Formula, Symmetry, System, Theory, Ionization potential [eV]
O5 Sr1 V2, "Pmmn, no. 59", (1 0 1) facet, r2SCAN+rVV10, 4.0
ScSbO4, C2/c, (010) surface, r2SCAN meta-GGA, 8.4
Bi3ScO6, R-3, (11-20) surface, r2SCAN meta-GGA, 4.7